First-principles data

- initially bare wurtzite ZnO(10-10) after replacing 1.5 O per nm² with S, reaction O(surface) + 1/2 S2(g) → S(surface) + 1/2 O2(g), 1.34 nm² surface cell: r²SCAN+rVV10 (remark: not checked against measurements) cumulative average reaction energy up to this coverage, starting from zero 0.45 eV
- SiMe3(NMe2) adsorbed on α-cristobalite SiO2(101) with 4.9 single silanols per nm², undissociated, 0.61 molecules/nm²: rev-vdW-DF2//r²SCAN+rVV10 (remark: the same calculation in r2SCAN+rVV10 missed its lab check) E_ad (negative values indicate attraction to the surface) -0.97 eV
- adsorbate-free Si(001)-(2×1), reaction C2H2(g) → C2H2* (addition to dangling bonds; one C atom bonds to each site) at the two atoms of one dimer (bare Si and bare Si), 2.36 nm² surface cell: RPBE//r²SCAN+rVV10 (remark: r2SCAN+rVV10 missed its lab check on barriers; a barrierless path may exist) E_a from the adsorbed state 0.00 eV, TS energy vs. separated reactants -0.17 eV, reverse activation energy 2.18 eV
- wurtzite Al0.75Sc0.25N with La on 8.33% of the cation sites, (0001) film at +2% biaxial strain, one quasi-random Al32Sc12La4N48 cell, single domain: DFT-PBEsol (remark: not checked against measurements) C11 240 GPa, C12 123 GPa, C13 117 GPa, C33 176 GPa, C44 88 GPa
- amorphous form of InGaZnO4, O atom (bonded to 2 In and 2 Zn; 3.11 Å from the defect) at an O vacancy holding one H (charge -1; as H on metal; the missing O was bonded to 1 In and 2 Zn; nearest metals Zn at 1.9 Å, In at 2.2 Å, Zn at 2.4 Å, Ga at 3.0 Å and Zn at 3.5 Å): HSE06 on r²SCAN geometries (remark: such values missed their lab check; a learned potential made the glass; metals trap two of the electrons, and in HSE06 such forms are almost never as stable as charge +1) nuclear quadrupole coupling constant C_Q of ¹⁷O 3.58 MHz
- pristine Rh(111), Ru atom (in C8H10O2Ru; bonded to 6 C, and to Rh of the surface) of the adsorbed product of the step Ru(dmbd)(CO)3 → Ru(dmbd)(CO)2* + CO* (dmbd = 2,3-dimethylbutadiene), coverage = 1.01/nm2: r²SCAN ΔSCF on r²SCAN+rVV10 geometries (remark: not checked against measurements; the product may have lower forms; less sure for a transition metal in a compound) core-level Ru 3d5/2 binding-energy shift (relative to Ru bonded to 7 C in gaseous Ru(dmbd)(CO)3, after adding the adsorbate-free surface's work function) -2.15 eV, initial-state part of the Ru 3d5/2 shift (relative to Ru bonded to 7 C in gaseous Ru(dmbd)(CO)3, after adding the adsorbate-free surface's work function) 0.32 eV, final-state (screening) part of the Ru 3d5/2 shift (relative to Ru bonded to 7 C in gaseous Ru(dmbd)(CO)3, after adding the adsorbate-free surface's work function) -2.47 eV
- W_Ga close to the interface of the a-SiO2/a-InGaZnO4 heterostructure, model no. 2, at a depth of 6.8 Å in amorphous InGaZnO4 from interface 1: DFT-r2SCAN (remark: one site in one model; shallow levels aren't counted; includes a wider rearrangement of the stack) only stable charge state within the gap of amorphous InGaZnO4 3 e
- gas-phase reaction B(allyl)Cl2 → BCl2 + allyl: CCSD(T)//PBE0-D3(BJ) (remark: not checked against measurements; the program warned about an electronic state) bond dissociation enthalpy, ΔH_298 371.4 kJ mol⁻¹